When CH2CNCH* dissociation to CH2CNC* + H* at the (111) surface of iridium is calculated with rev-vdW-DF2, the C-H bond length in the transition state (breaking bond) is 1.51 Å, the imaginary frequency of the transition state (magnitude, rigid slab) is 838 cm-1, the q_ads(TS), net Bader charge is -0.60 e and the ZPE correction to the forward barrier is -0.14 eV.
We ran optB88-vdW//r²SCAN+rVV10 on methoxo(methyl)bis(methylcyclopentadienyl)hafnium adsorbed on a full inhibitor layer of butanethiol (bound by BuSH → C4H9S* + ½ H2; 6.1 per nm²) on Cu (111), bare (simulation cell cross-section 1.48 nm²) (remark: not checked against measurements) and found that its adsorption energy for molecular (undissociated) adsorption, negative if favorable is -0.78 eV.
We ran optB88-vdW//rev-vdW-DF2 on layer of C adatoms on the (0001) surface of Ti5Si3 with mixed Si-Ti termination (cell cross-section 1.44 nm^2) (remark: not checked against measurements) and found that its E_form per adsorbate (mean, 2.1 nm⁻², reference states CH4(g), H2(g)) is -1.41 eV.
When the reaction OH* + Hacac → acac* + H2O (Hacac = acetylacetone (enol)) on amorphous Ta2O5 with 4.7 OH per nm² (1.27 nm² cell) is calculated with r²SCAN+rVV10 (remark: one patch of a glass that a learned potential made; the slab has a lower form), the H–O separation at the saddle point for the bond that forms is 1.25 Å, the Ta–O separation at the saddle point for the bond that forms is 2.04 Å, the d_TS(O–H) of the bond cleaved in the reaction is 1.16 Å, the d_TS(Ta–O) of the bond cleaved in the reaction is 2.05 Å, the lower limit on the imaginary-mode wavenumber at the TS is 351 cm-1 and the zero-point energy correction to the transition-state energy relative to the separated reactants is -0.01 eV.
We ran r²SCAN on r²SCAN+rVV10 geometries on one NH3 molecule in SiO2 (amorphous, densified) (most stable site in a single supercell, center 1.84 Å from the nearest unperturbed host atom, shortest guest–host distance d(H–O) = 1.84 Å) (remark: not checked against measurements; the glass is a bond-switching model) and found that its dissolution energy (referenced to the free gas, negative if favorable) is -0.36 eV.
When the transition state of the gas-phase silylation Ru(C2H5)Cp(CO)2 + Si2H6 → Ru(SiH3)Cp(CO)2 + SiH3CH2CH3 (on the singlet potential energy surface) is calculated with ωB97X-D3(BJ), the Ru···C separation in the bond undergoing cleavage is 2.26 Å, the Mayer bond index of the breaking Ru···C bond is 0.56, the breaking Si–Si bond length is 2.69 Å, the Mayer bond order of the scissile Si–Si bond is 0.38, the r(Ru–Si) for the bond being formed is 2.45 Å and the Mayer bond order of the forming Ru-Si bond is 0.67.
When the reaction [C5H13O2Si]* + Ru(tmm)(CO)3 → [C5H13O2Si]Ru(tmm)(CO)2* + CO (Ru(tmm)(CO)3 = tricarbonyl(trimethylenemethane)ruthenium) at a full inhibitor layer of trimethoxy(propyl)silane (bound by Si(nPr)(OMe)3 + H* → SiC5H13O2* + CH4O; 2.5 per nm²), less one molecule per cell, on amorphous HfO2 surface bearing 6.7 OH groups per nm² (simulation cell cross-section 1.19 nm²) is calculated with optB88-vdW//r²SCAN+rVV10 (remark: not checked against measurements; one patch of a glass that a learned potential made), the reaction energy from the separated reactants to the adsorbed products is 0.49 eV and the overall energy change of reaction from isolated reactants to isolated products is 0.71 eV.
We ran TASK on interstitial H near the SiO2/4H-SiC interfaces on both polar faces (4.7 Å into the 4H-SiC from interface 2, the C face, (000-1), of 4H-SiC against SiO2, bonded to 1 C + 1 Si at charge +1, bonded to 3 Si at charge -1) (remark: one site in one model; shallow levels aren't counted) and found that its stable charge state q at E_F = E_V (4H-SiC) is 1 e and its most stable charge state when E_F lies at the CBM of 4H-SiC is -1 e.
We ran DFT-r2SCAN on V_O in amorphous In-Ga-Zn-O (In:Ga:Zn = 2:1:3 at. ratio) (mean over O sites coordinated by 1 Ga and 3 Zn) (remark: a learned potential made the glass; not checked against measurements) and found that its relative energy with respect to the average oxygen site, charge +2 is 0.13 eV.
We ran ωB97M-V//ωB97X-D3(BJ) on the gas-phase dissociation InH(OtBu)⁺ → InH⁺ + OtBu (remark: not checked against measurements) and found that its ΔE_diss(0 K) is 3.27 eV.
When the reaction tmm* + O* → CH2C(CH)CH2* + OH* on Ru(0001) (tmm: trimethylenemethane) is calculated with rev-vdW-DF2 (remark: not checked against measurements), the energy of reaction with all species adsorbed separately is 0.93 eV.
We ran r²SCAN + dilute-defect thermodynamics on Si on Nb's site in NbSi2 (space group P6222) (remark: not checked against measurements) and found that its apparent defect formation energy at 300 °C, stoichiometric composition is 3.34 eV, its effective formation energy at 300 °C with 0.2 at.% excess Nb is 6.88 eV and its effective formation energy at 300 °C with 0.2 at.% excess Si is -0.01 eV.
We ran r²SCAN+rVV10 on the reaction Al-O + HCl → Al-Cl + H-O of one molecule with one Al-O bond in Al2O3 (amorphous) (post-reaction structure, one 1.77 Å bond selected for a low transition state, 4 O on the attacked Al, 3 Al on the leaving O, angles to that bond at O of 91° and 138°) (remark: a learned potential made the glass; other bonds change too; the molecule falls apart with next to no barrier; the attacked bond doesn't fully break) and found that its net Bader charge of the aluminum atom under attack is 2.50 e, its Bader charge q(O) of the leaving atom is -1.51 e, its Bader effective charge of the Cl atom originating from the molecule is -0.84 e and its Bader effective charge of the H atom that undergoes transfer is 0.62 e.
We ran ωB97X-D3(BJ) on gaseous AlH2(NH2)⁻ (doublet, anion of: amidodihydridoaluminium) (remark: the ion is at best metastable) and found that its Al–H distance (center to ligand) is 1.631 Å, its r(Al-N) is 1.863 Å, its H–Al–H interatomic angle is 114 degrees and its H-Al-N bond angle is 110 degrees.
When bis(tert-butylimido)bis(dimethylamido)molybdenum adsorbed on a full inhibitor layer of 3-hexyne (bound by hexyne → C6H9* + ½ H2; 2.8 per nm²), less one molecule per cell, on clean (100)-oriented TiN surface (simulation cell cross-section 1.78 nm²) is calculated with transition-state theory on r²SCAN+rVV10 (remark: not checked against measurements; with estimated vibrations), the Arrhenius activation energy for molecular desorption (250 °C) is 0.95 eV, the log10 A (s⁻¹), molecular desorption, 250 °C is 19.7, the log10[k_des,mol (s⁻¹)] at 150 °C is 8.3, the log10[k_des,mol (s⁻¹)] at 250 °C is 10.5 and the log10[k_des,mol (s⁻¹)] at 350 °C is 12.0.
We ran r²SCAN+rVV10 on the reaction [C2H3O2]* + AlMe2(OiPr) → Me* + [C2H3O2]AlMe(OiPr)* (AlMe2(OiPr) = isopropoxodimethylaluminium) at a full inhibitor layer of acetic acid (bound by AcOH → C2H3O2* + ½ H2; 7.4 per nm²) on W (110), bare (simulation cell cross-section 1.48 nm²) (remark: not checked against measurements; a higher saddle may lie on the way; from a constrained structure, not a true saddle) and found that its saddle-point energy relative to the isolated reactants is 0.39 eV and its energy barrier with respect to the adsorbed state is 1.90 eV.